{"compound": "CoSi2", "space_group": "Fm-3m", "system": "phosphorus atoms randomly occupying silicon lattice sites, defect-to-lattice-site ratio 2.9:100, corresponding to 4% of the silicon positions", "method": "DFT-PBEsol", "minimum P–P nearest-neighbor distance [Å]": 2.78, "minimum P–Co nearest-neighbor distance [Å]": 2.21, "minimum P–Si nearest-neighbor distance [Å]": 2.62, "minimum Co–Co nearest-neighbor distance [Å]": 3.48, "minimum Co–Si nearest-neighbor distance [Å]": 2.27, "minimum Si–Si nearest-neighbor distance [Å]": 2.59}
{"compound": "CoSi", "space_group": "P213", "system": "randomly placed P atoms on Si sites, 12.0 per 100 lattice sites, or 24% of the Si sites", "method": "DFT-PBEsol", "minimum P–P nearest-neighbor distance [Å]": 2.73, "minimum P–Si nearest-neighbor distance [Å]": 2.66, "minimum P–Co nearest-neighbor distance [Å]": 2.22, "minimum Si–Si nearest-neighbor distance [Å]": 2.63, "minimum Si–Co nearest-neighbor distance [Å]": 2.27, "minimum Co–Co nearest-neighbor distance [Å]": 2.58}